{"compound": "MgY", "space_group": "Pm3̄m", "system": "using the YZn cell parameters", "method": "r2SCAN meta-GGA", "remark": "without LO-TO splitting", "ω_max(Γ) [cm-1]": 290}